First-principles data

Q: What does r²SCAN+rVV10 give for VOF3 (vanadium trifluoride oxide) (space group No. 6)?
A: The conduction-band effective mass along the [101] axis is 3.6 m_e.

Q: What does r2SCAN give for PaAc3P2N8 (space group No. 164)?
A: The nearest-neighbour bond length d(P–N) is 1.59 Å, the nearest-neighbour bond length d(Pa–N) is 2.26 Å and the nearest-neighbour bond length d(Ac–N) is 2.34 Å.

Task: estimate the r2SCAN result for Ga4Pd3NiCa2 (space group No. 115).
Answer: total magnetic moment per atom 0.0 μB per atom

Q: What does r2SCAN give for Pt12Mg3Y (space group No. 123)?
A: The average volume per atom is 16 A^3/atom.

Q: What does r²SCAN+U give for PuRb2O4 (space group No. 139)?
A: The Pu spin moment magnitude (with SOC) is 1.70 Bohr magnetons.

Task: estimate the r²SCAN+rVV10 result for MnKP2Se7 (space group No. 1).
Answer: total magnetic moment per atom 0.4 μB per atom

Q: What does r2SCAN give for ZnLa5 (space group No. 123)?
A: The nearest-neighbour bond length d(La–Zn) is 3.24 Å and the dNN(La–La) is 3.62 Å.

Task: estimate the HSE06 result for CrBe2RbF8 (space group No. 148).
Answer: calculated minimum vertical gap between the valence and conduction bands 6.05 eV

Task: estimate the r2SCAN result for Au4AgPd4 (space group No. 139).
Answer: Pd 4d PDOS at EF (states/eV/Pd atom) 0.67, Ag 4d PDOS at EF (states/eV/Ag atom) 0.044 and Au 5d PDOS at EF (states/eV/Au atom) 0.13

Task: estimate the r²SCAN+rVV10 shifted to the HSE06 gap result for AgCs5O2Te (space group No. 123).
Answer: refractive index at 589 nm (E ⊥ c) 1.95 and refractive index for 589 nm light polarised parallel to the c-axis 2.04

Task: estimate the r²SCAN+rVV10 result for Rb2HgTe (space group Fm-3m).
Answer: me* (DOS) 2.4 m_e, effective density of states for electrons at T = 300 K 9.3e+19 per cm³, CB1–CB2 separation 0.34 eV, valence-band hole effective mass 0.93 m_e, DOS effective mass m*_DOS (holes) 3.6 m_e and NV (300 K) 1.7e+20 per cm³

Task: estimate the r²SCAN+rVV10 result for Sr8SbP4 (space group No. 12).
Answer: Fermi-level density of states 0.12 per eV per atom

Task: estimate the r2SCAN result for ordered Hf1.5Zr0.5N (space group No. 164).
Answer: ⟨V_Bader⟩(Hf) 17.4 Å3, ⟨V_Bader⟩(Zr) 15.7 Å3 and ⟨V_Bader⟩(N) 12.1 Å3

Q: What does r2SCAN give for RhCsH4 (space group No. 15)?
A: The ⟨V_Bader⟩(Cs) is 40.4 Å3, the ⟨V_Bader⟩(Rh) is 20.1 Å3 and the ⟨V_Bader⟩(H) is 8.8 Å3.

Q: What does r2SCAN give for Ca5Mg2 (space group R-3m)?
A: The elastic constant C11 is 45.5 GPa, the elastic constant C12 is 12.6 GPa, the elastic constant C13 is 6.5 GPa, the elastic constant C33 is 52.2 GPa, the elastic constant C44 is 8.7 GPa and the elastic constant C14 is 6.6 GPa.

Task: estimate the r²SCAN+rVV10 result for ThCs2Br2Cl4 (space group No. 12).
Answer: DOS-weighted average of E − E_VBM over occupied Br 4p states -0.69 eV, electron occupation of the 3p subshell per chlorine atom 5.5 and DOS-weighted average of E − E_VBM over occupied Cl 3p states -1.28 eV